First-principles data

Pd5 Sn1 [C2/m], (110) face, 10.8-Å-thick slab by WC (remark: doubtful: it includes the strain energy of another functional's geometry) -> surface energy γ 1.7 J/m^2
Cu2 S2 Se1 Si1 [Imm2], (010) face, 22.0-Å-thick slab by PBEsol+D3(BJ) (remark: doubtful: it includes the strain energy of another functional's geometry) -> surface energy γ 0.7 J/m^2
Al4 Mg2 Sr3 [C2/m], (010) face, 4.8-Å-thick slab by SevenNet-0 (machine-learned potential) -> surface energy γ 0.4 J/m^2
Mn1 Ni5 [P-62m], (10-10) face, 11.1-Å-thick slab by r²SCAN -> surface energy γ 2.5 J/m^2
Ba3Pb5 [Cmcm], (110) surface, 14.0 Å film by PET-OMat-S (machine-learned potential) -> surface energy γ 0.3 J/m^2
As2 Rh2 Sr1 [P2_1/c], (110) face, 7.8-Å-thick slab by PET-OMAD-S (machine-learned potential) -> surface energy γ 0.8 J/m^2
Ga4 La1 Ni1 Rh2 [R-3m], (10-10) face, 3.6-Å-thick slab by HSE06 (remark: doubtful: it includes the strain energy of another functional's geometry) -> surface energy γ 1.4 J/m^2
Ga1 In2 P2 Sb1 [Imm2], (010) face, 18.8-Å-thick slab by HSE06 -> surface energy γ 0.7 J/m^2
Ag6 Pd7 [R-3m], (10-11) face, 13.3-Å-thick slab by EAM (force field) -> surface energy γ 1.2 J/m^2
S1 Se2 Y2 [Immm], (010) face, 11.2-Å-thick slab by PBEsol -> surface energy γ 0.5 J/m^2
Pt1 Rh4 Ti5 [P4/mmm], (110) face, 4.1-Å-thick slab by HSEsol (remark: doubtful: it includes the strain energy of another functional's geometry) -> surface energy γ 2.2 J/m^2
Al1 Co1 La1 [P2_1/c], (100) face, 9.4-Å-thick slab by PBEsol -> surface energy γ 1.0 J/m^2